{"formula": "MoDyB4", "sg": "Pbam", "xc": "r²SCAN", "remark": "4f moments left out", "net magnetization [μB/atom]": 0.00}
{"formula": "TiHf2O6", "sg": "Pbcn", "xc": "r²SCAN", "high-frequency dielectric constant ε∞ (r2SCAN)": 5.03}
{"formula": "Ca3N", "sg": "P63/mcm", "xc": "GGA-PBEsol", "formation energy per atom [eV atom⁻¹]": -0.61}
{"formula": "In8CuLa2", "sg": "P4/mmm", "xc": "r²SCAN", "shear modulus G [GPa]": 26, "Young's modulus E [GPa]": 67}
{"formula": "Hf3GeC", "sg": "Cmcm", "xc": "r²SCAN", "plasma energy ħω_p (r2SCAN) [eV]": 4.10, "r2SCAN resistivity of a square wire of width 8 nm at 300 K [uOhm cm]": 24.5, "phonon-limited resistivity at 77 K from the Ziman formula (r2SCAN) [uOhm cm]": 4.36, "Drude relaxation time at 300 K (r2SCAN) [fs]": 10.3, "temperature coefficient of the phonon-limited resistivity at 300 K in r2SCAN [% per K]": 0.379, "ratio of the largest to the smallest principal resistivity": 2.61}
{"formula": "Sc2C", "sg": "P-3m1", "xc": "DFT-LDA", "V/N [Å3/atom]": 17.0}
{"formula": "ordered Mg0.25Cd0.25Zn0.5O", "sg": "Pmn21", "xc": "HSE", "calculated minimum direct band gap [eV]": 2.64, "calculated band gap including spin-orbit coupling [eV]": 2.64}
{"formula": "LaGeH (001)", "sg": "Cmcm", "xc": "r²SCAN", "workfunction [eV]": 3.08}
{"formula": "Ni6Ti7 (11-26)", "sg": "R-3m", "xc": "r²SCAN", "specific surface energy [J/m2]": 2.26}
{"formula": "Cd4RbP3", "sg": "R-3m", "xc": "r²SCANh", "V/N [Å3/atom]": 25.3}
{"formula": "wurtzite-derived Zn2PN3", "xc": "derived from AMSET without the carriers' screening of phonons (r²SCAN's bands fitted to HSE06's, with spin-orbit coupling), and from the phonons' Boltzmann equation (r²SCAN)", "dimensionless figure of merit at 900 K, optimised over electron concentration, with the phonon thermal conductivity scaled from 300 K": 0.0366}
{"formula": "Cu2GaAlTe4", "sg": "I-4", "xc": "HSEsol", "formation energy per atom [eV atom⁻¹]": -0.45}
{"formula": "HfLi2P2", "sg": "P-3m1", "xc": "HSE", "calculated minimum direct band gap [eV]": 1.36, "calculated band gap including spin-orbit coupling [eV]": 0.06}
{"formula": "NdBrF2", "sg": "P21/m", "case": "gap: G0W0", "xc": "derived from HSE06, and from the Bethe-Salpeter equation (on r²SCAN's bands, from G0W0's gap), with any spin-orbit correction", "lowest bright exciton energy (incl. any SOC shift) [eV]": 6.81}
{"formula": "RuNi6Ca3B2", "sg": "R-3m", "case": "pair: Ni Ru", "xc": "PET-OMATPES, in a cluster expansion on structures that the potential relaxed and DFT didn't", "remark": "not scaled to DFT", "DFT-scaled ordering energy (ML potential cluster expansion) [meV per atom]": -6}
{"formula": "hexagonal InFeO3", "xc": "Boltzmann equation in r²SCAN", "remark": "without scattering by spins", "max/min LTC anisotropy at 300 K (DFT-r2SCAN + BTE)": 1.15, "minimum principal component of κph(300 K) from the BTE at the r²SCAN level [W/m·K]": 17.59, "r²SCAN-calculated mean κph at 300 K [W/m·K]": 19.32}